Relaxed structures from a DFT study of these cases:
- a 2-atom Mn cluster on bare RuO2(110)
- a single Mn adatom on bare RuO2(110)
- a 3-atom Mn cluster on bare RuO2(110)
- a 4-atom Mn cluster on bare RuO2(110)
- a 5-atom Mn cluster on bare RuO2(110)
- a 6-atom Mn cluster on bare RuO2(110)

They can include metastable forms and reference structures, such as a clean host or a free molecule. Learned potentials proposed many of the starting structures, and made any amorphous part.

A slab (MnO72Ru36, net moment 0.6 μB), relaxed in PBEsol with the first 36 atoms held:
109
Lattice="11.253 0 0 -4.1649 10.4539 0 0 0 27.3" pbc="T T F"
O 0 0 2
O 8.684 1.742 2
O 6.114 3.484 2
O 3.544 5.227 2
O 0.975 6.969 2
O -1.595 8.711 2
O 2.367 0.725 3.229
Ru 4.342 0.871 3.229
Ru 9.968 0.871 3.229
O 6.316 1.017 3.229
O -0.202 2.467 3.229
Ru 1.772 2.613 3.229
Ru 7.399 2.613 3.229
O 3.747 2.759 3.229
O 8.481 4.21 3.229
Ru -0.797 4.356 3.229
Ru 4.829 4.356 3.229
O 1.177 4.502 3.229
O 5.912 5.952 3.229
Ru 2.259 6.098 3.229
Ru 7.886 6.098 3.229
O -1.393 6.244 3.229
O 3.342 7.694 3.229
Ru -0.31 7.84 3.229
Ru 5.316 7.84 3.229
O 7.291 7.986 3.229
O 0.772 9.437 3.229
Ru -2.88 9.582 3.229
Ru 2.747 9.582 3.229
O 4.721 9.728 3.229
O 0 0 4.457
O 8.684 1.742 4.457
O 6.114 3.484 4.457
O 3.544 5.227 4.457
O 0.975 6.969 4.457
O -1.595 8.711 4.457
O 4.343 0.87 5.109
O 1.771 2.614 5.109
O -0.797 4.356 5.109
O 7.887 6.098 5.109
O 5.315 7.841 5.109
O 2.747 9.582 5.109
Ru 5.628 0 6.317
Ru 3.057 1.742 6.314
Ru 0.487 3.485 6.317
Ru -2.082 5.226 6.317
Ru 6.601 6.969 6.314
Ru 4.031 8.712 6.317
Ru -0.001 0.001 6.39
O 1.969 0.137 6.375
O 6.717 1.605 6.38
Ru 8.685 1.742 6.402
O -0.602 1.88 6.375
O 4.145 3.347 6.372
Ru 6.113 3.485 6.397
O 8.083 3.62 6.38
O 1.576 5.091 6.38
Ru 3.545 5.226 6.397
O 5.513 5.364 6.373
O -0.993 6.831 6.375
Ru 0.974 6.97 6.402
O 2.942 7.106 6.38
O 7.69 8.574 6.375
Ru -1.594 8.71 6.39
O 0.374 8.848 6.375
O 5.119 10.317 6.374
O 4.34 0.869 7.531
O 1.771 2.611 7.531
O -0.797 4.356 7.535
O 7.887 6.1 7.531
O 5.319 7.842 7.531
O 2.747 9.582 7.535
O 11.232 0.015 8.318
O 8.68 1.745 8.345
O 6.112 3.486 8.32
O 3.546 5.226 8.32
O 0.978 6.966 8.345
O -1.574 8.697 8.318
Ru 4.344 0.872 9.395
Ru 1.773 2.616 9.395
Ru -0.797 4.356 9.402
Ru 7.885 6.096 9.395
Ru 5.314 7.839 9.395
Ru 2.747 9.583 9.402
O 2.38 0.743 9.527
O 7.279 7.968 9.527
Ru -2.88 9.582 9.504
Ru 9.953 0.882 9.605
O 6.297 0.993 9.553
O -0.187 2.486 9.556
Ru 7.383 2.624 9.616
O 3.729 2.733 9.557
O 8.496 4.237 9.553
Ru 4.829 4.356 9.627
O 1.162 4.474 9.553
O 5.93 5.979 9.557
Ru 2.275 6.087 9.616
O -1.408 6.225 9.557
O 3.361 7.719 9.553
Ru -0.294 7.83 9.605
O 0.784 9.458 9.557
O 4.71 9.707 9.557
O 8.672 1.75 10.681
O 6.108 3.489 10.73
O 3.551 5.222 10.73
O 0.987 6.961 10.681
O -1.601 8.715 10.889
O -4.159 10.45 10.889
Mn -2.879 9.584 11.886

A slab (MnO72Ru36, net moment 0.6 μB), relaxed in PBEsol with the first 36 atoms held:
109
Lattice="11.253 0 0 -4.1649 10.4539 0 0 0 27.3" pbc="T T F"
O 0 0 2
O 8.684 1.742 2
O 6.114 3.484 2
O 3.544 5.227 2
O 0.975 6.969 2
O -1.595 8.711 2
O 2.367 0.725 3.229
Ru 4.342 0.871 3.229
Ru 9.968 0.871 3.229
O 6.316 1.017 3.229
O -0.202 2.467 3.229
Ru 1.772 2.613 3.229
Ru 7.399 2.613 3.229
O 3.747 2.759 3.229
O 8.481 4.21 3.229
Ru -0.797 4.356 3.229
Ru 4.829 4.356 3.229
O 1.177 4.502 3.229
O 5.912 5.952 3.229
Ru 2.259 6.098 3.229
Ru 7.886 6.098 3.229
O -1.393 6.244 3.229
O 3.342 7.694 3.229
Ru -0.31 7.84 3.229
Ru 5.316 7.84 3.229
O 7.291 7.986 3.229
O 0.772 9.437 3.229
Ru -2.88 9.582 3.229
Ru 2.747 9.582 3.229
O 4.721 9.728 3.229
O 0 0 4.457
O 8.684 1.742 4.457
O 6.114 3.484 4.457
O 3.544 5.227 4.457
O 0.975 6.969 4.457
O -1.595 8.711 4.457
O 4.34 0.871 5.11
O 1.771 2.613 5.112
O -0.797 4.354 5.112
O 7.888 6.097 5.11
O 5.319 7.84 5.109
O 2.746 9.586 5.109
Ru 5.625 0.002 6.315
Ru 3.055 1.744 6.323
Ru 0.489 3.487 6.323
Ru -2.08 5.226 6.324
Ru 6.604 6.968 6.315
Ru 4.034 8.714 6.315
Ru 0.004 0.001 6.384
O 1.969 0.137 6.374
O 6.714 1.607 6.368
Ru 8.684 1.747 6.384
O -0.599 1.881 6.369
O 4.146 3.35 6.386
Ru 6.115 3.485 6.402
O 8.082 3.623 6.375
O 1.577 5.092 6.376
Ru 3.546 5.23 6.399
O 5.515 5.364 6.378
O -0.991 6.833 6.383
Ru 0.977 6.971 6.399
O 2.945 7.109 6.37
O 7.692 8.573 6.368
Ru -1.595 8.713 6.402
O 0.373 8.851 6.376
O 5.121 10.319 6.371
O 4.344 0.874 7.535
O 1.766 2.605 7.545
O -0.802 4.347 7.546
O 7.888 6.1 7.536
O 5.318 7.845 7.53
O 2.751 9.586 7.53
O 8.666 1.765 8.308
O 6.125 3.497 8.342
O 3.549 5.235 8.323
O 0.982 6.976 8.323
O -1.589 8.726 8.342
O -4.137 10.445 8.308
Ru 4.364 0.886 9.401
Ru 1.798 2.636 9.413
Ru -0.786 4.388 9.414
Ru 7.892 6.124 9.402
Ru 5.322 7.835 9.397
Ru 2.74 9.586 9.397
Ru 9.925 0.807 9.473
O 3.746 2.75 9.532
O -1.401 6.24 9.533
O 3.363 7.726 9.549
O 4.693 9.687 9.496
O 2.405 0.768 9.558
O 6.33 1.009 9.569
Ru 7.413 2.646 9.611
O 8.508 4.26 9.557
Ru 4.829 4.373 9.612
O 1.169 4.49 9.574
O 5.936 5.984 9.558
Ru 2.267 6.109 9.628
Ru -0.293 7.846 9.611
O 7.278 7.996 9.567
O 0.793 9.471 9.559
Ru -2.854 9.608 9.612
O -0.185 2.493 9.721
O 6.126 3.513 10.681
O 3.549 5.24 10.724
O 0.985 6.979 10.724
O -1.573 8.733 10.681
O 0.022 0.072 10.854
O 8.743 1.79 10.854
Mn 10.478 1.622 11.596

A slab (MnO72Ru36, net moment 1.2 μB), relaxed in PBEsol with the first 36 atoms held:
109
Lattice="11.253 0 0 -4.1649 10.4539 0 0 0 27.3" pbc="T T F"
O 0 0 2
O 8.684 1.742 2
O 6.114 3.484 2
O 3.544 5.227 2
O 0.975 6.969 2
O -1.595 8.711 2
O 2.367 0.725 3.229
Ru 4.342 0.871 3.229
Ru 9.968 0.871 3.229
O 6.316 1.017 3.229
O -0.202 2.467 3.229
Ru 1.772 2.613 3.229
Ru 7.399 2.613 3.229
O 3.747 2.759 3.229
O 8.481 4.21 3.229
Ru -0.797 4.356 3.229
Ru 4.829 4.356 3.229
O 1.177 4.502 3.229
O 5.912 5.952 3.229
Ru 2.259 6.098 3.229
Ru 7.886 6.098 3.229
O -1.393 6.244 3.229
O 3.342 7.694 3.229
Ru -0.31 7.84 3.229
Ru 5.316 7.84 3.229
O 7.291 7.986 3.229
O 0.772 9.437 3.229
Ru -2.88 9.582 3.229
Ru 2.747 9.582 3.229
O 4.721 9.728 3.229
O 0 0 4.457
O 8.684 1.742 4.457
O 6.114 3.484 4.457
O 3.544 5.227 4.457
O 0.975 6.969 4.457
O -1.595 8.711 4.457
O 4.342 0.871 5.109
O 1.774 2.613 5.108
O -0.798 4.357 5.108
O 7.886 6.098 5.109
O 5.317 7.839 5.108
O 2.745 9.583 5.108
Ru 5.626 0.001 6.316
Ru 3.057 1.741 6.316
Ru 0.488 3.485 6.313
Ru 9.169 5.226 6.316
Ru 6.603 6.969 6.316
Ru 4.031 8.711 6.313
Ru -0.001 0.001 6.399
O 1.969 0.135 6.379
O 6.715 1.607 6.379
Ru 8.685 1.741 6.399
O -0.601 1.88 6.371
O 4.146 3.347 6.373
Ru 6.113 3.485 6.404
O 8.081 3.621 6.379
O 1.576 5.089 6.373
Ru 3.545 5.226 6.392
O 5.513 5.363 6.373
O -0.994 6.832 6.373
Ru 0.974 6.97 6.392
O 2.943 7.106 6.373
O 7.691 8.575 6.379
Ru -1.593 8.71 6.404
O 0.373 8.849 6.373
O 5.12 10.316 6.371
O 4.342 0.871 7.533
O 1.773 2.616 7.528
O -0.795 4.357 7.528
O 7.886 6.098 7.533
O 5.314 7.838 7.528
O 2.746 9.58 7.528
O 11.251 0.002 8.321
O 8.686 1.74 8.321
O 6.116 3.483 8.347
O 3.566 5.212 8.318
O 0.953 6.984 8.317
O -1.597 8.713 8.347
Ru 4.342 0.871 9.4
Ru 1.771 2.611 9.394
Ru -0.799 4.354 9.394
Ru 7.886 6.098 9.4
Ru 5.318 7.842 9.394
Ru 2.748 9.585 9.394
O 1.164 4.482 9.52
Ru 2.259 6.098 9.502
O 3.355 7.713 9.522
O 2.383 0.752 9.552
Ru 9.968 0.871 9.632
O 6.301 0.99 9.552
O -0.184 2.494 9.558
Ru 7.412 2.604 9.613
O 3.731 2.739 9.554
O 8.501 4.234 9.552
Ru 4.841 4.348 9.606
O 5.924 5.974 9.554
O -1.405 6.221 9.554
Ru -0.322 7.848 9.607
O 7.271 7.962 9.552
O 0.788 9.457 9.554
Ru -2.893 9.591 9.613
O 4.703 9.701 9.558
O 11.246 0.005 10.725
O 8.691 1.737 10.725
O 6.124 3.478 10.676
O -1.605 8.718 10.676
O 3.539 5.23 10.892
O 0.979 6.965 10.893
Mn 2.262 6.102 11.884

A slab (MnO72Ru36, net moment 1.1 μB), relaxed in PBEsol with the first 36 atoms held:
109
Lattice="11.253 0 0 -4.1649 10.4539 0 0 0 27.3" pbc="T T F"
O 0 0 2
O 8.684 1.742 2
O 6.114 3.484 2
O 3.544 5.227 2
O 0.975 6.969 2
O -1.595 8.711 2
O 2.367 0.725 3.229
Ru 4.342 0.871 3.229
Ru 9.968 0.871 3.229
O 6.316 1.017 3.229
O -0.202 2.467 3.229
Ru 1.772 2.613 3.229
Ru 7.399 2.613 3.229
O 3.747 2.759 3.229
O 8.481 4.21 3.229
Ru -0.797 4.356 3.229
Ru 4.829 4.356 3.229
O 1.177 4.502 3.229
O 5.912 5.952 3.229
Ru 2.259 6.098 3.229
Ru 7.886 6.098 3.229
O -1.393 6.244 3.229
O 3.342 7.694 3.229
Ru -0.31 7.84 3.229
Ru 5.316 7.84 3.229
O 7.291 7.986 3.229
O 0.772 9.437 3.229
Ru -2.88 9.582 3.229
Ru 2.747 9.582 3.229
O 4.721 9.728 3.229
O 0 0 4.457
O 8.684 1.742 4.457
O 6.114 3.484 4.457
O 3.544 5.227 4.457
O 0.975 6.969 4.457
O -1.595 8.711 4.457
O 4.34 0.873 5.11
O 1.771 2.615 5.112
O -0.795 4.355 5.112
O 7.889 6.097 5.11
O 5.319 7.84 5.108
O 2.745 9.584 5.108
Ru 5.625 0.002 6.314
Ru 3.055 1.744 6.322
Ru 0.489 3.487 6.323
Ru -2.079 5.225 6.322
Ru 6.604 6.968 6.314
Ru 4.033 8.714 6.314
Ru 0.004 0.001 6.385
O 1.97 0.137 6.371
O 6.714 1.607 6.367
Ru 8.684 1.746 6.385
O -0.599 1.882 6.373
O 4.146 3.351 6.383
Ru 6.116 3.485 6.403
O 8.083 3.622 6.371
O 1.577 5.091 6.379
Ru 3.545 5.23 6.399
O 5.515 5.364 6.377
O -0.99 6.834 6.384
Ru 0.978 6.971 6.399
O 2.945 7.109 6.369
O 7.693 8.574 6.367
Ru -1.595 8.713 6.403
O 0.373 8.85 6.377
O 5.122 10.319 6.37
O 4.343 0.874 7.533
O 1.766 2.605 7.544
O -0.803 4.347 7.544
O 7.888 6.1 7.533
O 5.319 7.846 7.528
O 2.751 9.587 7.528
O 8.667 1.762 8.307
O 6.124 3.493 8.343
O 3.549 5.238 8.323
O 0.983 6.978 8.323
O -1.591 8.724 8.343
O -4.14 10.446 8.307
Ru 4.364 0.887 9.4
Ru 1.799 2.636 9.414
Ru -0.786 4.389 9.414
Ru 7.892 6.125 9.4
Ru 5.322 7.835 9.396
Ru 2.74 9.586 9.396
Ru 9.923 0.804 9.474
O 3.746 2.75 9.53
O -1.401 6.24 9.53
O 3.364 7.726 9.547
O 4.692 9.685 9.489
O 2.407 0.769 9.557
O 6.33 1.009 9.565
Ru 7.417 2.644 9.61
O 8.508 4.262 9.558
Ru 4.829 4.373 9.611
O 1.169 4.49 9.575
O 5.936 5.984 9.559
Ru 2.267 6.109 9.631
Ru -0.294 7.847 9.611
O 7.279 7.996 9.566
O 0.793 9.472 9.559
Ru -2.857 9.611 9.61
O -0.186 2.491 9.708
O 6.131 3.514 10.674
O 3.549 5.241 10.722
O 0.986 6.979 10.722
O -1.573 8.738 10.674
O 0.025 0.075 10.855
O 8.745 1.793 10.855
Mn 10.481 1.627 11.593

A slab (MnO72Ru36, net moment 4 μB), relaxed in r2SCAN+rVV10 with the first 36 atoms held:
109
Lattice="11.253 0 0 -4.1649 10.4539 0 0 0 27.3" pbc="T T F"
O 0 0 2
O 8.684 1.742 2
O 6.114 3.484 2
O 3.544 5.227 2
O 0.975 6.969 2
O -1.595 8.711 2
O 2.367 0.725 3.229
Ru 4.342 0.871 3.229
Ru 9.968 0.871 3.229
O 6.316 1.017 3.229
O -0.202 2.467 3.229
Ru 1.772 2.613 3.229
Ru 7.399 2.613 3.229
O 3.747 2.759 3.229
O 8.481 4.21 3.229
Ru -0.797 4.356 3.229
Ru 4.829 4.356 3.229
O 1.177 4.502 3.229
O 5.912 5.952 3.229
Ru 2.259 6.098 3.229
Ru 7.886 6.098 3.229
O -1.393 6.244 3.229
O 3.342 7.694 3.229
Ru -0.31 7.84 3.229
Ru 5.316 7.84 3.229
O 7.291 7.986 3.229
O 0.772 9.437 3.229
Ru -2.88 9.582 3.229
Ru 2.747 9.582 3.229
O 4.721 9.728 3.229
O 0 0 4.457
O 8.684 1.742 4.457
O 6.114 3.484 4.457
O 3.544 5.227 4.457
O 0.975 6.969 4.457
O -1.595 8.711 4.457
O 4.342 0.871 5.102
O 1.774 2.614 5.101
O -0.797 4.358 5.101
O 7.886 6.098 5.102
O 5.316 7.838 5.101
O 2.745 9.582 5.101
Ru 5.626 0 6.328
Ru 3.058 1.742 6.328
Ru 0.489 3.486 6.325
Ru -2.083 5.228 6.328
Ru 6.601 6.968 6.329
Ru 4.03 8.709 6.325
Ru -0.002 0.001 6.418
O 1.973 0.146 6.388
O 6.71 1.596 6.388
Ru 8.685 1.741 6.418
O -0.594 1.89 6.375
O 4.142 3.337 6.384
Ru 6.114 3.485 6.424
O 8.089 3.629 6.388
O 1.571 5.082 6.382
Ru 3.546 5.226 6.41
O 5.521 5.37 6.383
O -1.002 6.825 6.384
Ru 0.973 6.97 6.41
O 2.948 7.114 6.382
O 7.683 8.566 6.388
Ru -1.595 8.711 6.424
O 0.377 8.858 6.384
O 5.113 10.306 6.375
O 4.342 0.871 7.569
O 1.774 2.617 7.564
O -0.794 4.358 7.564
O 7.886 6.098 7.569
O 5.313 7.838 7.564
O 2.745 9.579 7.564
O 11.241 0.008 8.344
O 8.696 1.734 8.344
O 3.556 5.219 8.333
O 0.963 6.977 8.334
O 6.12 3.48 8.371
O -1.601 8.715 8.371
Ru 4.342 0.871 9.424
Ru 1.775 2.609 9.416
Ru -0.802 4.356 9.416
Ru 7.886 6.098 9.424
Ru 5.321 7.84 9.417
Ru 2.744 9.586 9.416
Ru 2.26 6.098 9.525
O 2.375 0.75 9.618
O 6.309 0.992 9.618
O -0.186 2.492 9.628
O 3.742 2.749 9.613
O 8.501 4.226 9.618
Ru 4.854 4.339 9.64
O 1.172 4.494 9.59
O 5.919 5.96 9.613
O -1.4 6.235 9.613
O 3.347 7.702 9.591
Ru -0.335 7.857 9.64
O 7.271 7.97 9.618
O 0.777 9.447 9.613
O 4.705 9.704 9.627
Ru 9.968 0.871 9.683
Ru 7.421 2.598 9.675
Ru -2.903 9.598 9.675
O 11.233 0.013 10.816
O 8.704 1.728 10.816
O 6.153 3.458 10.769
O -1.634 8.738 10.769
O 3.525 5.239 10.92
O 0.993 6.956 10.92
Mn 2.26 6.098 11.996

A slab (MnO72Ru36, net moment 2.4 μB), relaxed in RPBE with the first 36 atoms held:
109
Lattice="11.253 0 0 -4.1649 10.4539 0 0 0 27.3" pbc="T T F"
O 0 0 2
O 8.684 1.742 2
O 6.114 3.484 2
O 3.544 5.227 2
O 0.975 6.969 2
O -1.595 8.711 2
O 2.367 0.725 3.229
Ru 4.342 0.871 3.229
Ru 9.968 0.871 3.229
O 6.316 1.017 3.229
O -0.202 2.467 3.229
Ru 1.772 2.613 3.229
Ru 7.399 2.613 3.229
O 3.747 2.759 3.229
O 8.481 4.21 3.229
Ru -0.797 4.356 3.229
Ru 4.829 4.356 3.229
O 1.177 4.502 3.229
O 5.912 5.952 3.229
Ru 2.259 6.098 3.229
Ru 7.886 6.098 3.229
O -1.393 6.244 3.229
O 3.342 7.694 3.229
Ru -0.31 7.84 3.229
Ru 5.316 7.84 3.229
O 7.291 7.986 3.229
O 0.772 9.437 3.229
Ru -2.88 9.582 3.229
Ru 2.747 9.582 3.229
O 4.721 9.728 3.229
O 0 0 4.457
O 8.684 1.742 4.457
O 6.114 3.484 4.457
O 3.544 5.227 4.457
O 0.975 6.969 4.457
O -1.595 8.711 4.457
O 4.342 0.871 5.146
O 1.773 2.612 5.145
O -0.799 4.356 5.145
O 7.886 6.098 5.146
O 5.318 7.84 5.145
O 2.746 9.584 5.145
Ru 5.627 0.002 6.391
Ru 3.057 1.74 6.391
O -0.598 1.883 6.441
O 4.143 3.344 6.443
Ru 0.488 3.485 6.387
O 1.573 5.086 6.439
Ru 9.169 5.226 6.391
O 5.515 5.368 6.442
O -0.996 6.828 6.442
Ru 6.603 6.97 6.391
O 2.946 7.11 6.439
Ru 4.031 8.711 6.387
O 0.376 8.852 6.442
O 5.117 10.312 6.441
Ru -0.001 0.001 6.478
O 1.971 0.137 6.451
O 6.713 1.605 6.451
Ru 8.685 1.741 6.478
Ru 6.111 3.486 6.481
O 8.082 3.623 6.451
Ru 3.545 5.227 6.465
Ru 0.974 6.969 6.465
O 7.69 8.572 6.451
Ru -1.592 8.709 6.481
O 4.342 0.871 7.655
O 1.772 2.616 7.65
O -0.795 4.356 7.65
O 7.886 6.098 7.655
O 5.314 7.839 7.65
O 2.747 9.58 7.65
O 11.247 0.004 8.444
O 8.69 1.738 8.444
O 3.554 5.221 8.433
O 0.966 6.975 8.432
O 6.11 3.487 8.471
O -1.591 8.709 8.471
Ru 1.771 2.611 9.545
Ru -0.799 4.353 9.545
Ru 5.318 7.843 9.546
Ru 2.748 9.585 9.545
Ru 4.342 0.871 9.553
Ru 7.886 6.098 9.553
O 2.38 0.748 9.725
O 6.304 0.994 9.725
O -0.184 2.494 9.745
O 3.73 2.744 9.728
O 8.498 4.23 9.725
O 1.168 4.489 9.7
O 5.92 5.974 9.729
Ru 2.259 6.098 9.683
O -1.4 6.222 9.729
O 3.351 7.707 9.701
O 7.274 7.966 9.725
O 0.79 9.452 9.729
O 4.703 9.702 9.745
Ru 9.969 0.871 9.826
Ru 7.413 2.604 9.785
Ru 4.834 4.352 9.781
Ru -0.315 7.844 9.782
Ru -2.893 9.592 9.785
O 6.122 3.479 10.88
O -1.602 8.716 10.88
O 11.242 0.007 10.951
O 8.695 1.735 10.952
O 3.543 5.227 11.139
O 0.975 6.968 11.14
Mn 2.26 6.099 12.167

A slab (Mn2O72Ru36, net moment 10.5 μB), relaxed in PBEsol with the first 36 atoms held:
110
Lattice="11.253 0 0 -4.1649 10.4539 0 0 0 27.3" pbc="T T F"
O 0 0 2
O 8.684 1.742 2
O 6.114 3.484 2
O 3.544 5.227 2
O 0.975 6.969 2
O -1.595 8.711 2
O 2.367 0.725 3.229
Ru 4.342 0.871 3.229
Ru 9.968 0.871 3.229
O 6.316 1.017 3.229
O -0.202 2.467 3.229
Ru 1.772 2.613 3.229
Ru 7.399 2.613 3.229
O 3.747 2.759 3.229
O 8.481 4.21 3.229
Ru -0.797 4.356 3.229
Ru 4.829 4.356 3.229
O 1.177 4.502 3.229
O 5.912 5.952 3.229
Ru 2.259 6.098 3.229
Ru 7.886 6.098 3.229
O -1.393 6.244 3.229
O 3.342 7.694 3.229
Ru -0.31 7.84 3.229
Ru 5.316 7.84 3.229
O 7.291 7.986 3.229
O 0.772 9.437 3.229
Ru -2.88 9.582 3.229
Ru 2.747 9.582 3.229
O 4.721 9.728 3.229
O 0 0 4.457
O 8.684 1.742 4.457
O 6.114 3.484 4.457
O 3.544 5.227 4.457
O 0.975 6.969 4.457
O -1.595 8.711 4.457
O 4.341 0.872 5.108
O 1.772 2.614 5.108
O -0.796 4.355 5.108
O 7.889 6.095 5.109
O 5.316 7.84 5.106
O 2.744 9.586 5.109
Ru 5.627 0.002 6.312
Ru 3.058 1.743 6.315
Ru 0.487 3.484 6.315
Ru -2.082 5.225 6.312
Ru 6.591 6.976 6.316
Ru 4.042 8.705 6.316
O 1.968 0.138 6.372
O 6.717 1.607 6.378
Ru 8.687 1.741 6.4
O -0.599 1.878 6.374
O 4.144 3.349 6.374
Ru 6.111 3.486 6.4
O 8.081 3.62 6.378
O 1.577 5.088 6.373
Ru 3.545 5.229 6.396
O 5.512 5.367 6.37
O -0.994 6.833 6.379
Ru 0.977 6.967 6.398
O 2.947 7.107 6.37
O 7.686 8.574 6.371
Ru -1.597 8.713 6.398
O 0.374 8.847 6.379
O 5.121 10.314 6.371
Ru 7.088 10.451 6.396
O 4.338 0.875 7.534
O 1.772 2.613 7.531
O -0.793 4.351 7.534
O 7.876 6.091 7.52
O 5.317 7.84 7.539
O 2.757 9.589 7.519
O 8.686 1.759 8.334
O 6.112 3.469 8.334
O 3.553 5.234 8.321
O 0.972 6.967 8.33
O -1.592 8.713 8.33
O 7.082 10.447 8.322
Ru 4.319 0.872 9.404
Ru 1.773 2.614 9.393
Ru -0.775 4.355 9.404
Ru 7.921 6.095 9.381
Ru 2.71 9.587 9.38
O -0.17 2.494 9.546
O 3.715 2.734 9.545
O -1.393 6.215 9.528
Ru 5.317 7.841 9.541
O 0.772 9.466 9.528
O 2.359 0.749 9.558
Ru 9.998 0.914 9.588
O 6.28 0.994 9.557
Ru 7.399 2.613 9.61
O 8.518 4.234 9.558
Ru 4.8 4.315 9.589
O 1.186 4.478 9.558
Ru 2.265 6.1 9.601
O 3.319 7.735 9.554
Ru -0.31 7.84 9.599
O 7.314 7.947 9.554
Ru -2.884 9.58 9.601
O 4.675 9.741 9.645
O 5.957 5.942 9.651
O 8.689 1.756 10.696
O 6.107 3.469 10.693
O 0.967 6.964 10.676
O -1.585 8.716 10.677
O 3.56 5.279 10.931
O 7.077 10.403 10.929
Mn 5.688 9.285 11.441
Mn 4.929 6.42 11.451

A slab (Mn2O72Ru36, net moment 3.3 μB), relaxed in PBEsol with the first 36 atoms held:
110
Lattice="11.253 0 0 -4.1649 10.4539 0 0 0 27.3" pbc="T T F"
O 0 0 2
O 8.684 1.742 2
O 6.114 3.484 2
O 3.544 5.227 2
O 0.975 6.969 2
O -1.595 8.711 2
O 2.367 0.725 3.229
Ru 4.342 0.871 3.229
Ru 9.968 0.871 3.229
O 6.316 1.017 3.229
O -0.202 2.467 3.229
Ru 1.772 2.613 3.229
Ru 7.399 2.613 3.229
O 3.747 2.759 3.229
O 8.481 4.21 3.229
Ru -0.797 4.356 3.229
Ru 4.829 4.356 3.229
O 1.177 4.502 3.229
O 5.912 5.952 3.229
Ru 2.259 6.098 3.229
Ru 7.886 6.098 3.229
O -1.393 6.244 3.229
O 3.342 7.694 3.229
Ru -0.31 7.84 3.229
Ru 5.316 7.84 3.229
O 7.291 7.986 3.229
O 0.772 9.437 3.229
Ru -2.88 9.582 3.229
Ru 2.747 9.582 3.229
O 4.721 9.728 3.229
O 0 0 4.457
O 8.684 1.742 4.457
O 6.114 3.484 4.457
O 3.544 5.227 4.457
O 0.975 6.969 4.457
O -1.595 8.711 4.457
O 4.346 0.869 5.107
O 1.769 2.616 5.107
O -0.804 4.36 5.109
O 7.886 6.098 5.114
O 5.316 7.84 5.114
O 2.753 9.578 5.109
Ru 3.058 1.743 6.307
Ru 0.483 3.488 6.318
Ru -2.083 5.228 6.322
Ru 6.601 6.97 6.331
Ru 4.033 8.711 6.322
Ru 1.467 10.451 6.318
Ru 11.249 0.003 6.385
O 1.968 0.135 6.373
O 6.716 1.604 6.378
Ru 8.684 1.742 6.414
O -0.601 1.881 6.377
O 4.147 3.35 6.374
Ru 6.119 3.482 6.386
O 8.089 3.619 6.37
O 1.575 5.09 6.378
Ru 3.541 5.231 6.386
O 5.514 5.365 6.374
O -0.989 6.827 6.37
Ru 0.975 6.97 6.414
O 2.939 7.112 6.37
O 7.689 8.574 6.374
Ru -1.59 8.708 6.385
O 0.375 8.849 6.377
O 5.114 10.319 6.37
O 4.345 0.869 7.511
O 1.77 2.615 7.511
O -0.803 4.36 7.547
O 2.753 9.579 7.547
O 7.881 6.102 7.555
O 5.322 7.837 7.555
O 11.199 0.003 8.301
O 6.171 3.482 8.302
O 3.521 5.278 8.302
O -1.572 8.662 8.301
O 8.684 1.743 8.368
O 0.975 6.97 8.368
O 2.368 0.725 9.32
O 3.748 2.761 9.32
Ru 4.386 0.842 9.43
Ru 1.729 2.644 9.43
Ru -0.841 4.386 9.422
Ru 7.899 6.09 9.43
Ru 5.304 7.849 9.43
Ru 2.791 9.553 9.422
Ru 4.88 4.431 9.475
Ru -2.929 9.509 9.476
Ru 10.003 0.901 9.631
O 6.317 0.955 9.581
O -0.202 2.531 9.581
Ru 7.367 2.585 9.631
O 8.45 4.226 9.629
O 1.119 4.479 9.581
O 5.941 5.996 9.585
Ru 2.245 6.058 9.631
O -1.418 6.269 9.63
O 3.368 7.671 9.629
Ru -0.295 7.883 9.632
O 7.262 7.943 9.585
O 0.832 9.461 9.581
O 4.753 9.714 9.629
O 8.685 1.742 10.682
O 0.974 6.97 10.682
O 0.219 0.172 10.803
O 5.895 3.313 10.801
O 3.466 4.96 10.801
O -1.516 8.979 10.803
Mn 2.21 0.494 11.143
Mn 3.904 2.993 11.144
